{"formula": "HfVSe4", "sg": "P21/m", "case": "sheet, 2 layers", "xc": "PBEsol+DMFT", "largest lasting moment of a d shell in the paramagnet [μB]": 0.990, "largest instantaneous moment of a d shell [μB]": 2.002, "mass enhancement of the quasiparticles": 1.827}
{"formula": "hexagonal SnZnSe2", "sg": "No. 186", "case": "two-dimensional structure, 1-layer slab", "xc": "LDA", "computed smallest direct gap [eV]": 1.299}
{"formula": "rhombohedral SnZrCl6", "sg": "No. 148", "case": "silver on the tin site, on 1 of 4 sublattice sites", "xc": "HSE06", "computed widest gap near the Fermi level [eV]": 2.716, "computed gap between filled and empty levels [eV]": 0.000}
{"formula": "orthorhombic Hf3Co6B3Si2Ge", "sg": "No. 42", "xc": "PET-OMat-S (machine-learned potential)", "bulk modulus [GPa]": 206}
{"formula": "Cd2ZnSeSTe", "sg": "Cm", "xc": "r2SCAN", "remark": "doubtful: the gap is so narrow that the bands may be inverted", "hole mass (harmonic mean over directions) [m_e]": 0.211}
{"formula": "rhombohedral K2HgGeI6", "sg": "No. 146", "case": "bismuth on the mercury site, on 1 of 4 sublattice sites", "xc": "r2SCAN", "lattice constant a [Å]": 8.337, "lattice constant c [Å]": 22.49, "mean distance from the doped site to its 3 nearest neighbours [Å]": 3.159, "change in volume per atom [%]": -2.327}
{"formula": "tetragonal Ba5Zn4Ga(110) slab", "sg": "No. 123", "case": "5.6 Å thick layer", "xc": "r2SCAN", "remark": "doubtful", "density of states within about 0.2 eV of the Fermi level [states/eV per atom]": 0.899}
{"formula": "Cs2Hg3Se4", "sg": "C2/m", "case": "neutral Se-on-Hg antisite (next to 2 Se), 36-atom cell", "xc": "PBEsol", "computed widest gap near the Fermi level [eV]": 1.010, "computed gap between filled and empty levels [eV]": 1.010, "experimental value": "undoped Cs2Hg3Se4 (Ibam): band gap 2.1 eV"}
{"formula": "monoclinic InGaSe2", "sg": "No. 12", "xc": "HSE06+D3", "lattice constant a [Å]": 34.26, "lattice constant b [Å]": 3.889, "lattice constant c [Å]": 6.775, "density [g/cm³]": 5.129, "mean distance to the nearest neighbour [Å]": 2.511, "β of the conventional cell [°]": 100.7}
{"formula": "trigonal BaYZn2Ge2", "sg": "No. 164", "xc": "r2SCAN", "volume [Å³ per atom]": 23.6}
{"formula": "orthorhombic FeW7B4", "sg": "No. 74", "case": "middle impurity pair", "xc": "PBEsol", "remark": "doubtful: the cell, or its vacuum, may be too small for this result", "interaction energy of the pair (negative for attraction) [eV]": 0.123}
{"formula": "tetragonal VIr3In2(101) slab", "sg": "No. 123", "case": "11.2 Å thick layer", "xc": "PBEsol", "density of states within about 0.2 eV of the Fermi level [states/eV per atom]": 0.666}